1. OH-terminated α-cristobalite SiO₂(101) with 4.9 single Si-OH groups per nm², band of the bend of OH bonded to Si (the highest in wavenumber of 3 such; one mode per cell) at the reacting site after the step Hf-O-H* + ZnEt2 → Hf-O-ZnEt* + C2H6 (earlier: HfCl4 binds at O-H and loses Cl as HCl, then H2O replaces the grafted group's Cl with OH, releasing HCl (three times)), A_cell = 1.6 nm²: PBEsol (remark: not checked against measurements; another conformer than in r2SCAN+rVV10; the product may have lower forms; rough, from few k-points) IR intensity per cell summed over both in-plane directions 3.9 km/mol